Relaxed structures from a DFT study of interstitial C near the interface of nitrided SiO2 on the polar faces of 4H-SiC

They can include metastable forms and reference structures, such as a clean host or a free molecule. Learned potentials proposed many of the starting structures, and made any amorphous part.

A periodic cell (C84H3N13O62Si122, charge +2), relaxed in r2SCAN:
284
Lattice="11.0972 0 0 -0.4268 11.089 0 -0.4669 -0.38 26.8402" pbc="T T T"
C 7.988 0.7 0.533
C 2.032 2.057 0.695
C 6.346 6.505 0.73
C 3.292 7.279 0.668
C 0.214 7.943 0.661
C 10.134 2.936 0.781
C 1.226 5.048 0.842
N 5.01 1.373 0.916
N 8.379 8.783 0.873
N 5.41 9.563 0.854
N 2.457 10.246 0.928
N 10.547 10.966 0.885
N 7.099 3.601 0.965
N 4.2 4.277 0.964
N 9.255 5.816 0.993
Si 5.034 7.845 1.246
Si 7.106 10.008 1.223
Si 1.585 0.326 1.321
Si 9.73 1.135 1.279
Si 6.685 1.897 1.333
Si 3.761 2.583 1.339
Si 2.005 8.543 1.292
Si 10.051 9.285 1.256
Si 4.145 10.755 1.337
Si 0.77 3.324 1.4
Si 8.781 4.127 1.407
Si 5.847 4.771 1.415
Si 2.953 5.508 1.402
Si -0.148 6.237 1.425
Si 8.05 7.067 1.365
C 1.587 0.382 3.22
C 9.688 1.132 3.199
C 6.713 1.852 3.235
C 3.718 2.587 3.248
C 7.976 7.047 3.249
C 5.002 7.765 3.179
C 2.01 8.484 3.199
C 10.134 9.231 3.2
C 7.13 10.024 3.171
C 4.147 10.729 3.237
C 0.752 3.325 3.277
C 8.834 4.082 3.287
C 5.86 4.822 3.292
C 2.89 5.556 3.28
C -0.106 6.269 3.287
Si 9.689 7.499 3.826
Si 6.703 8.292 3.83
Si 3.726 9 3.835
Si 0.76 9.741 3.794
Si 8.831 10.493 3.8
Si 6.279 0.139 3.86
Si 3.294 0.868 3.87
Si 0.305 1.599 3.857
Si 8.407 2.35 3.872
Si 5.43 3.085 3.883
Si 2.459 3.822 3.893
Si 10.552 4.545 3.895
Si 7.558 5.32 3.9
Si 4.589 6.057 3.885
Si 1.601 6.776 3.876
C 9.686 7.476 5.726
C 0.789 9.741 5.703
C 8.847 10.47 5.745
C 6.281 0.135 5.776
C 3.29 0.87 5.781
C 0.304 1.599 5.764
C 8.414 2.345 5.779
C 5.435 3.09 5.782
C 2.451 3.828 5.788
C 10.553 4.55 5.785
C 7.559 5.324 5.795
C 4.585 6.06 5.784
C 1.595 6.783 5.783
C 6.702 8.279 5.756
C 3.73 8.999 5.756
Si 10.169 9.21 6.062
Si 1.582 0.377 6.377
Si 9.698 1.118 6.377
Si 6.706 1.86 6.408
Si 3.732 2.599 6.399
Si 0.743 3.326 6.391
Si 8.834 4.084 6.394
Si 5.853 4.819 6.408
Si 2.886 5.553 6.401
Si -0.11 6.268 6.375
Si 7.972 7.049 6.395
Si 5.003 7.777 6.401
Si 2.043 8.497 6.385
Si 7.121 9.99 6.388
Si 4.141 10.728 6.399
C 10.482 8.916 7.91
C 1.559 0.359 8.283
C 9.654 1.171 8.272
C 6.693 1.876 8.307
C 3.732 2.605 8.286
C 0.736 3.319 8.284
C 8.814 4.121 8.276
C 5.847 4.823 8.306
C 2.885 5.555 8.29
C -0.121 6.242 8.271
C 7.987 7.069 8.313
C 5.01 7.78 8.305
C 2.071 8.502 8.306
C 7.057 10.031 8.299
C 4.107 10.739 8.307
C 9.749 9.622 8.661
Si 4.988 1.375 8.948
Si 2.049 2.088 8.896
Si 10.077 2.898 8.878
Si 7.123 3.603 8.945
Si 1.189 5.047 8.897
Si 7.955 0.661 8.957
Si 4.149 4.323 8.954
Si 9.264 5.816 8.954
Si 6.263 6.533 8.953
Si 3.335 7.256 8.965
Si 0.498 7.821 8.991
Si 5.359 9.51 8.958
Si 2.419 10.241 8.976
Si -0.109 0.176 9.072
Si 8.135 8.756 9.074
C 10.077 2.853 10.727
C 4.985 1.374 10.843
C 2.041 2.076 10.758
C 7.133 3.606 10.84
C 1.163 5.11 10.757
C 6.268 6.548 10.849
C 0.279 8.021 10.843
C -0.109 -0.05 10.912
C 7.98 0.642 10.851
C 4.143 4.333 10.862
C 9.265 5.814 10.851
C 3.279 7.274 10.868
C 8.371 8.778 10.904
C 5.397 9.494 10.858
C 2.411 10.239 10.881
Si 0.727 3.341 11.178
Si 9.681 1.181 11.494
Si 6.686 1.888 11.469
Si 3.702 2.61 11.485
Si 8.854 4.075 11.468
Si 5.857 4.824 11.502
Si 2.844 5.542 11.511
Si -0.127 6.269 11.518
Si 7.97 7.029 11.491
Si 4.981 7.757 11.519
Si 1.993 8.505 11.512
Si 10.11 9.291 11.498
Si 7.084 10.026 11.511
Si 4.13 10.741 11.49
Si 1.607 0.417 11.562
C 0.726 3.336 12.899
C 6.675 1.895 13.332
C 7.986 7.061 13.337
C 9.714 1.187 13.372
C 3.681 2.62 13.389
C 8.893 4.06 13.381
C 5.896 4.84 13.41
C 2.819 5.511 13.439
C 4.961 7.731 13.432
C 1.96 8.493 13.381
C 10.107 9.319 13.393
C 7.095 10.02 13.378
C 4.129 10.724 13.373
C 1.589 0.428 13.525
C -0.132 6.263 13.456
Si 0.353 1.852 13.936
Si 2.208 3.746 13.915
Si -0.38 4.392 13.933
Si 6.243 0.175 13.987
Si 3.332 0.9 14.043
Si 8.391 2.372 13.967
Si 5.413 3.138 14.022
Si 7.651 5.334 13.963
Si 9.669 7.589 13.987
Si 6.686 8.27 14.01
Si 3.677 8.994 13.952
Si 8.794 10.564 13.978
Si 4.544 5.97 14.082
Si 1.565 6.742 14.108
Si 0.715 9.749 14.099
C 0.733 3.313 15.222
H 6.692 8.263 15.489
O 8.38 2.201 15.599
O 7.946 5.457 15.568
O 3.476 8.956 15.568
O 8.55 10.748 15.605
N 6.295 0.422 15.719
O 3.636 0.982 15.659
O 4.541 5.688 15.713
N 9.493 7.791 15.687
N 5.37 3.117 15.773
N 0.729 9.434 15.833
N 1.634 6.807 15.873
Si 7.918 0.762 16.236
Si 5.054 1.48 16.332
H 0.72 3.288 16.31
Si 2.13 8.448 16.326
Si 8.983 6.331 16.462
O 10.361 5.456 16.693
Si -0.631 8.789 16.726
Si 5.006 4.51 16.765
Si 0.613 6.261 17.195
O 6.127 5.187 17.724
O 0.03 7.691 17.732
O 7.912 0.87 17.808
O 3.906 3.942 17.848
O 8.226 6.786 17.779
O 2.595 8.431 17.844
O 9.751 9.704 17.843
O 4.907 1.534 17.941
O 1.166 5.657 18.608
Si 6.875 6.357 18.552
O 5.957 7.682 18.706
O 0.289 0.652 18.839
Si 3.994 2.607 18.786
O 2.517 1.999 18.998
Si 10.013 10.479 19.239
Si 7.621 0.387 19.319
Si 2.472 8.859 19.388
O 6.028 10.343 19.354
O 2.082 10.427 19.391
Si 1.725 0.744 19.594
O 9.009 -0.235 19.817
Si 5.537 8.837 19.768
O 7.439 5.802 19.95
Si 0.689 6.37 20.034
O 3.949 8.773 20.021
O 10.149 6.211 20.115
O 1.432 7.832 20.102
O 7.413 1.741 20.167
O 4.645 2.839 20.233
O -0.371 9.798 20.564
Si 8.814 5.522 20.763
O 8.937 3.897 20.891
O 1.412 0.857 21.193
O 6.234 8.434 21.162
Si 7.931 2.713 21.369
O 1.207 5.632 21.384
Si 5.139 2.621 21.753
Si 0.211 10.655 21.838
O 6.56 3.38 21.943
O 5.428 1.069 22.149
O 8.585 6.163 22.22
O 7.579 10.433 22.169
O 8.675 1.834 22.515
Si 6.601 9.204 22.518
O 10.527 0.01 22.789
O 3.985 3.119 22.754
O 1.268 9.883 22.797
Si 8.976 0.319 23.003
Si 1.305 5.774 22.985
O 5.298 9.802 23.258
O 2.367 6.911 23.427
Si 5.27 0.234 23.525
Si 7.731 6.621 23.488
O 7.339 8.175 23.479
O 1.827 4.369 23.562
O 6.397 5.713 23.647
O -0.089 6.134 23.713
O 3.712 0.221 23.877
Si 3.187 3.661 24.034
Si 2.036 10.342 24.153
O 8.628 0.009 24.576
O 4.598 7.316 24.72
O 6.132 0.869 24.772
O 4.201 4.678 24.783
Si 5.301 5.855 24.812
O 8.634 6.523 24.81
Si 2.998 7.516 24.774
O 2.569 9.046 24.939
O 1.503 0.116 25.126
O 2.656 2.529 25.068
Si 10.13 6.047 25.064
O -0.055 2.149 25.192
O 8.262 2.374 25.344
Si 7.595 0.869 25.488
O 9.997 4.467 25.452
Si 1.426 1.645 25.651
Si 9.736 2.909 25.791
O 2.52 6.682 26.102
O -0.282 7.139 26.1
O 6.146 5.836 26.192
H 0.808 4.668 26.592

A periodic cell (C84H3N13O62Si122, charge +3, net moment 1 μB), relaxed in r2SCAN:
284
Lattice="11.0972 0 0 -0.4268 11.089 0 -0.4669 -0.38 26.8402" pbc="T T T"
C 7.971 0.689 0.529
C 2.013 2.046 0.696
C 6.328 6.497 0.732
C 3.271 7.27 0.663
C 0.192 7.932 0.653
C 10.117 2.926 0.777
C 1.203 5.041 0.844
N 4.993 1.361 0.913
N 8.352 8.771 0.864
N 5.389 9.555 0.852
N 2.437 10.236 0.928
N 10.528 10.956 0.879
N 7.08 3.591 0.964
N 4.182 4.265 0.96
N 9.231 5.807 0.995
Si 5.014 7.837 1.236
Si 10.024 9.272 1.243
Si 7.088 9.998 1.217
Si 1.563 0.313 1.311
Si 9.712 1.124 1.269
Si 6.671 1.885 1.323
Si 3.743 2.572 1.326
Si 1.981 8.534 1.285
Si 4.127 10.745 1.323
Si 0.75 3.314 1.392
Si 8.763 4.117 1.4
Si 5.83 4.762 1.408
Si 2.935 5.496 1.387
Si -0.176 6.23 1.423
Si 8.03 7.061 1.372
C 1.564 0.361 3.226
C 9.67 1.116 3.195
C 6.697 1.842 3.231
C 3.703 2.575 3.245
C 4.979 7.758 3.177
C 1.979 8.475 3.202
C 10.097 9.216 3.172
C 7.111 10.013 3.168
C 4.13 10.72 3.234
C 0.735 3.316 3.277
C 8.818 4.071 3.283
C 5.842 4.813 3.289
C 2.875 5.541 3.269
C -0.14 6.264 3.29
C 7.961 7.041 3.262
Si 3.278 0.857 3.845
Si 0.281 1.588 3.834
Si 1.573 6.751 3.838
Si 6.684 8.284 3.83
Si 3.702 8.993 3.815
Si 0.687 9.712 3.785
Si 8.817 10.47 3.807
Si 6.266 0.127 3.851
Si 8.396 2.337 3.86
Si 5.418 3.076 3.872
Si 2.445 3.811 3.88
Si 10.533 4.537 3.889
Si 7.544 5.311 3.895
Si 4.573 6.05 3.874
Si 9.669 7.516 3.865
C 1.562 6.737 5.747
C 0.68 9.7 5.692
C 8.815 10.463 5.736
C 6.261 0.131 5.774
C 3.275 0.865 5.783
C 0.287 1.586 5.762
C 8.411 2.334 5.768
C 5.427 3.083 5.78
C 2.443 3.819 5.783
C 10.544 4.536 5.787
C 7.549 5.306 5.79
C 4.569 6.058 5.781
C 9.667 7.508 5.771
C 6.676 8.273 5.759
C 3.686 8.999 5.763
Si 1.558 0.328 6.22
Si 1.961 8.464 6.211
Si 9.674 1.086 6.366
Si 6.711 1.858 6.389
Si 3.726 2.602 6.38
Si 0.74 3.311 6.374
Si 8.827 4.066 6.384
Si 5.845 4.818 6.4
Si 2.873 5.548 6.382
Si -0.155 6.27 6.369
Si 7.955 7.032 6.395
Si 4.98 7.779 6.394
Si 10.071 9.226 6.365
Si 7.109 9.986 6.388
Si 4.133 10.733 6.386
C 1.553 -0.025 8.178
C 1.853 8.458 8.182
C 9.707 1.087 8.264
C 6.771 1.904 8.293
C 3.77 2.627 8.283
C 0.759 3.269 8.277
C 8.845 4.078 8.269
C 5.846 4.834 8.303
C 2.862 5.584 8.278
C -0.157 6.253 8.262
C 7.953 7.032 8.303
C 4.959 7.819 8.304
C 10.048 9.216 8.288
C 7.117 10.001 8.299
C 4.251 10.835 8.316
C 1.71 9.806 8.354
Si 7.995 0.629 8.945
Si 5.111 1.468 8.948
Si 10.097 2.82 8.876
Si 7.155 3.623 8.942
Si 1.167 5.082 8.894
Si 9.237 5.786 8.935
Si 6.252 6.557 8.949
Si 8.357 8.751 8.943
Si 2.123 2.181 8.96
Si 4.155 4.371 8.956
Si 3.286 7.285 8.955
Si 0.134 7.944 8.963
Si 5.44 9.517 8.978
Si 10.44 10.906 8.971
Si 2.776 10.829 9.359
C 10.088 2.844 10.722
C 1.163 5.117 10.749
C 7.999 0.645 10.841
C 2.054 2.078 10.79
C 7.144 3.619 10.836
C 9.271 5.814 10.834
C 6.267 6.565 10.841
C 3.268 7.307 10.849
C 0.283 8.031 10.844
C 8.413 8.79 10.837
C -0.091 -0.089 10.852
C 5.009 1.393 10.853
C 4.146 4.353 10.861
C 5.42 9.51 10.877
C 2.469 10.311 11.047
Si 0.711 3.364 11.177
Si 9.713 1.162 11.468
Si 6.732 1.9 11.477
Si 3.733 2.635 11.515
Si 8.868 4.081 11.461
Si 5.871 4.843 11.502
Si 2.839 5.56 11.508
Si -0.125 6.283 11.51
Si 7.986 7.059 11.456
Si 4.989 7.771 11.518
Si 1.983 8.508 11.514
Si 10.113 9.284 11.505
Si 7.136 10.014 11.492
Si 1.569 0.438 11.624
Si 4.225 10.767 11.603
C 0.753 3.331 12.898
C 6.701 1.901 13.337
C 8.001 7.072 13.31
C 9.74 1.186 13.354
C 3.702 2.629 13.403
C 8.913 4.066 13.37
C 5.91 4.848 13.403
C 2.828 5.526 13.43
C -0.12 6.27 13.445
C 4.969 7.738 13.426
C 1.973 8.508 13.381
C 10.123 9.326 13.398
C 7.124 10.024 13.371
C 4.171 10.738 13.443
C 1.593 0.442 13.561
Si 2.225 3.761 13.918
Si -0.37 4.409 13.924
Si 7.667 5.348 13.948
Si 6.292 0.183 14.02
Si 0.359 1.863 13.954
Si 8.422 2.377 13.961
Si 5.444 3.149 14.034
Si 9.677 7.597 13.985
Si 6.706 8.275 13.999
Si 3.692 8.993 13.972
Si 8.817 10.569 13.982
Si 3.351 0.914 14.079
Si 4.557 5.976 14.08
Si 1.571 6.75 14.113
Si 0.721 9.751 14.119
C 0.745 3.332 15.216
H 6.702 8.261 15.477
O 8.425 2.213 15.592
O 7.955 5.468 15.551
O 3.481 8.947 15.579
O 8.581 10.764 15.606
N 6.338 0.443 15.741
O 3.662 1.001 15.686
O 4.541 5.687 15.705
N 9.498 7.796 15.681
N 5.399 3.128 15.777
N 0.739 9.431 15.843
N 1.638 6.803 15.871
Si 7.963 0.782 16.254
H 0.72 3.324 16.304
Si 2.135 8.439 16.343
Si 5.089 1.496 16.354
Si 8.989 6.333 16.458
O 10.368 5.455 16.675
Si -0.63 8.79 16.733
Si 5.015 4.519 16.771
Si 0.615 6.256 17.199
O 6.135 5.201 17.717
O 0.034 7.688 17.729
O 7.955 0.897 17.821
O 3.912 3.943 17.841
O 8.236 6.787 17.773
O 9.75 9.703 17.846
O 2.605 8.408 17.854
O 4.942 1.554 17.958
O 1.164 5.65 18.608
Si 6.883 6.369 18.554
O 5.968 7.695 18.693
O 0.3 0.647 18.834
Si 4.004 2.616 18.796
O 2.534 1.988 18.989
Si 10.021 10.479 19.244
Si 7.635 0.397 19.328
O 6.042 10.354 19.338
Si 2.483 8.851 19.397
O 2.088 10.417 19.379
Si 1.737 0.736 19.59
O 9.02 -0.232 19.828
Si 5.551 8.848 19.76
O 7.445 5.809 19.947
Si 0.694 6.363 20.041
O 3.963 8.779 20.02
O 10.154 6.213 20.119
O 1.443 7.822 20.107
O 7.416 1.747 20.177
O 4.642 2.864 20.243
O -0.362 9.792 20.561
Si 8.816 5.527 20.767
O 8.937 3.903 20.898
O 6.256 8.442 21.148
O 1.425 0.849 21.189
Si 7.933 2.719 21.381
O 1.211 5.619 21.386
Si 5.138 2.63 21.762
Si 0.216 10.652 21.836
O 6.561 3.382 21.956
O 5.417 1.072 22.143
O 8.577 6.171 22.221
O 7.576 10.443 22.175
O 8.679 1.84 22.525
Si 6.601 9.209 22.512
O 10.531 0.013 22.783
O 3.986 3.122 22.768
O 1.267 9.874 22.798
Si 8.981 0.322 23.004
Si 1.303 5.766 22.986
O 5.284 9.798 23.236
O 2.362 6.907 23.428
Si 5.26 0.228 23.513
Si 7.719 6.626 23.487
O 7.327 8.179 23.482
O 1.823 4.365 23.575
O 6.386 5.717 23.649
O -0.096 6.126 23.709
O 3.705 0.218 23.878
Si 3.183 3.658 24.045
Si 2.031 10.337 24.153
O 8.635 0.01 24.58
O 4.587 7.313 24.744
O 6.125 0.854 24.763
O 4.195 4.675 24.8
Si 5.295 5.852 24.817
O 8.624 6.523 24.809
Si 2.987 7.512 24.776
O 2.561 9.042 24.947
O 1.495 0.109 25.128
O 2.648 2.526 25.08
Si 10.118 6.041 25.054
O -0.067 2.144 25.191
O 8.243 2.372 25.346
Si 7.586 0.862 25.477
O 9.981 4.463 25.453
Si 1.414 1.639 25.645
Si 9.72 2.904 25.783
O 2.496 6.677 26.101
O -0.291 7.126 26.098
O 6.145 5.83 26.198
H 0.778 4.662 26.593

A periodic cell (C84H3N13O62Si122, charge +3, net moment 1 μB), relaxed in r2SCAN:
284
Lattice="11.0972 0 0 -0.4268 11.089 0 -0.4669 -0.38 26.8402" pbc="T T T"
C 7.979 0.711 0.523
C 3.272 7.273 0.643
C 0.222 7.937 0.644
C 2.021 2.068 0.694
C 6.329 6.517 0.73
C 10.123 2.948 0.771
C 1.211 5.064 0.839
N 5.408 9.577 0.845
N 5.005 1.387 0.905
N 8.381 8.795 0.878
N 2.452 10.267 0.93
N 10.543 10.979 0.885
N 7.089 3.616 0.96
N 4.189 4.293 0.954
N 9.242 5.833 0.999
Si 7.107 10.026 1.223
Si 1.574 0.343 1.323
Si 9.713 1.149 1.266
Si 6.681 1.909 1.326
Si 3.754 2.598 1.32
Si 5.034 7.88 1.262
Si 1.999 8.587 1.313
Si 10.046 9.308 1.268
Si 4.149 10.774 1.325
Si 0.757 3.34 1.385
Si 8.771 4.138 1.407
Si 5.835 4.779 1.417
Si 2.938 5.505 1.407
Si -0.163 6.244 1.444
Si 8.051 7.089 1.39
C 1.579 0.39 3.24
C 9.67 1.137 3.178
C 6.708 1.862 3.229
C 3.718 2.61 3.226
C 4.989 7.778 3.177
C 2 8.498 3.204
C 10.126 9.24 3.189
C 7.128 10.032 3.17
C 4.154 10.733 3.217
C 0.742 3.355 3.259
C 8.828 4.093 3.283
C 5.854 4.837 3.287
C 2.88 5.57 3.279
C -0.121 6.297 3.299
C 7.975 7.063 3.268
Si 3.322 0.887 3.814
Si 0.269 1.637 3.804
Si 6.7 8.305 3.846
Si 3.716 9.016 3.845
Si 0.718 9.733 3.829
Si 8.833 10.495 3.819
Si 6.281 0.147 3.861
Si 8.401 2.36 3.871
Si 5.432 3.1 3.875
Si 2.451 3.835 3.883
Si 10.539 4.573 3.898
Si 7.555 5.332 3.905
Si 4.582 6.066 3.888
Si 1.589 6.787 3.889
Si 9.688 7.542 3.888
C 3.347 0.898 5.713
C 0.256 1.658 5.699
C 8.833 10.483 5.739
C 6.273 0.137 5.777
C 8.411 2.35 5.778
C 5.445 3.104 5.771
C 2.446 3.84 5.778
C 10.541 4.587 5.784
C 7.561 5.327 5.791
C 4.58 6.066 5.783
C 1.585 6.801 5.789
C 9.689 7.549 5.782
C 6.693 8.283 5.762
C 3.712 9.006 5.762
C 0.73 9.752 5.756
Si 1.595 0.444 6.032
Si 9.679 1.106 6.375
Si 6.705 1.861 6.407
Si 3.749 2.628 6.375
Si 0.727 3.371 6.372
Si 8.831 4.085 6.399
Si 5.86 4.832 6.409
Si 2.878 5.569 6.402
Si -0.132 6.315 6.401
Si 7.978 7.048 6.407
Si 4.997 7.78 6.411
Si 2.018 8.515 6.409
Si 10.106 9.266 6.394
Si 7.124 9.995 6.396
Si 4.144 10.72 6.397
C 1.694 0.833 7.851
C 9.697 1.089 8.277
C 6.698 1.854 8.304
C 3.786 2.633 8.269
C 0.71 3.389 8.269
C 8.827 4.074 8.277
C 5.863 4.823 8.303
C 2.88 5.543 8.289
C -0.146 6.311 8.284
C 7.974 7.024 8.305
C 4.994 7.769 8.311
C 2.008 8.448 8.323
C 10.085 9.21 8.304
C 7.125 9.987 8.3
C 4.121 10.715 8.318
C 1.469 -0.109 8.665
Si 7.962 0.626 8.947
Si 2.098 2.343 8.914
Si 10.085 2.835 8.888
Si 7.132 3.585 8.946
Si 1.154 5.131 8.904
Si 9.261 5.789 8.944
Si 5 1.357 8.963
Si 4.179 4.352 8.96
Si 6.275 6.537 8.956
Si 3.309 7.229 8.972
Si 0.279 7.993 8.981
Si 8.372 8.73 8.956
Si 5.434 9.479 8.96
Si 2.584 10.015 9.112
Si 10.311 10.866 9.085
C 2.037 2.055 10.727
C 10.079 2.822 10.731
C 7.981 0.623 10.844
C 7.135 3.587 10.838
C 1.161 5.098 10.761
C 9.269 5.789 10.844
C 6.272 6.532 10.848
C 8.408 8.762 10.848
C -0.15 -0.119 10.921
C 4.987 1.351 10.85
C 4.147 4.316 10.862
C 3.28 7.25 10.876
C 0.277 8.007 10.883
C 5.416 9.472 10.86
C 2.45 10.188 10.951
Si 0.713 3.332 11.18
Si 1.585 0.377 11.538
Si 9.68 1.151 11.499
Si 6.696 1.868 11.472
Si 3.71 2.591 11.49
Si 8.857 4.057 11.466
Si 5.865 4.811 11.505
Si 2.843 5.522 11.521
Si -0.129 6.259 11.524
Si 7.983 7.029 11.467
Si 4.988 7.736 11.523
Si 10.1 9.239 11.542
Si 7.118 9.987 11.489
Si 4.17 10.717 11.525
Si 1.981 8.448 11.55
C 0.739 3.308 12.898
C 6.683 1.873 13.333
C 7.997 7.044 13.323
C 9.72 1.163 13.376
C 3.686 2.596 13.384
C 8.901 4.036 13.377
C 5.904 4.819 13.409
C 2.825 5.486 13.447
C 4.969 7.709 13.435
C 1.968 8.46 13.41
C 10.108 9.293 13.426
C 7.11 9.997 13.368
C 4.146 10.699 13.393
C 1.593 0.401 13.506
C -0.127 6.234 13.466
Si 0.356 1.826 13.934
Si 2.213 3.721 13.922
Si -0.375 4.368 13.936
Si 6.26 0.152 13.996
Si 3.336 0.876 14.043
Si 8.398 2.353 13.972
Si 5.421 3.119 14.026
Si 7.66 5.319 13.958
Si 9.671 7.563 14.004
Si 6.698 8.25 14.007
Si 3.686 8.967 13.972
Si 8.798 10.541 13.993
Si 4.552 5.95 14.088
Si 1.566 6.713 14.13
Si 0.716 9.722 14.115
C 0.738 3.282 15.221
H 6.705 8.245 15.486
O 8.385 2.188 15.602
O 7.953 5.436 15.563
O 3.486 8.932 15.586
O 8.548 10.734 15.616
N 6.302 0.408 15.726
O 3.636 0.964 15.657
O 4.552 5.673 15.716
N 9.496 7.761 15.701
N 5.37 3.099 15.773
N 0.735 9.411 15.847
N 1.641 6.78 15.89
Si 7.922 0.751 16.247
Si 5.054 1.462 16.336
H 0.723 3.255 16.309
Si 2.137 8.424 16.342
Si 8.988 6.298 16.471
O 10.369 5.426 16.699
Si -0.63 8.762 16.739
Si 5.009 4.494 16.77
Si 0.615 6.234 17.209
O 6.126 5.167 17.736
O 0.034 7.666 17.744
O 7.914 0.868 17.817
O 3.901 3.926 17.843
O 8.233 6.746 17.79
O 4.904 1.52 17.943
O 2.599 8.408 17.859
O 9.745 9.677 17.851
O 1.168 5.634 18.622
Si 6.875 6.34 18.563
O 5.965 7.672 18.706
O 0.295 0.625 18.835
Si 3.99 2.596 18.787
O 2.517 1.983 19.004
Si 10.012 10.459 19.241
Si 7.624 0.38 19.327
Si 2.479 8.843 19.401
O 6.032 10.335 19.36
O 2.089 10.41 19.405
Si 1.727 0.725 19.596
O 9.012 -0.244 19.825
Si 5.544 8.826 19.767
O 7.435 5.803 19.971
Si 0.691 6.359 20.04
O 3.957 8.756 20.031
O 10.152 6.208 20.13
O 1.439 7.816 20.118
O 7.416 1.734 20.178
O 4.641 2.843 20.233
O -0.374 9.777 20.567
Si 8.815 5.522 20.773
O 8.937 3.898 20.904
O 1.405 0.842 21.195
O 6.243 8.426 21.164
Si 7.933 2.711 21.375
O 1.211 5.615 21.39
Si 5.137 2.622 21.75
Si 0.204 10.641 21.835
O 6.56 3.373 21.952
O 5.408 1.066 22.143
O 8.596 6.166 22.237
O 7.558 10.448 22.176
O 8.682 1.838 22.524
Si 6.592 9.209 22.514
O 10.521 -0.008 22.791
O 3.993 3.13 22.763
O 1.261 9.873 22.805
Si 8.975 0.319 23.002
Si 1.315 5.771 22.982
O 5.279 9.796 23.253
O 2.377 6.915 23.424
Si 5.259 0.231 23.517
Si 7.74 6.643 23.493
O 7.333 8.19 23.487
O 1.836 4.38 23.589
O 6.413 5.723 23.669
O -0.07 6.15 23.724
O 3.705 0.219 23.89
Si 3.198 3.663 24.044
Si 2.023 10.349 24.154
O 8.632 0.016 24.581
O 4.592 7.319 24.748
O 6.125 0.868 24.761
O 4.209 4.684 24.803
Si 5.308 5.86 24.817
O 8.649 6.566 24.822
Si 2.999 7.537 24.757
O 2.548 9.051 24.957
O 1.49 0.123 25.13
O 2.661 2.533 25.08
Si 10.134 6.055 25.055
O -0.057 2.17 25.188
O 8.25 2.387 25.338
Si 7.588 0.878 25.473
O 9.985 4.485 25.456
Si 1.419 1.655 25.644
Si 9.724 2.919 25.78
O 2.521 6.692 26.112
O -0.26 7.17 26.101
O 6.149 5.869 26.208
H 0.793 4.693 26.589
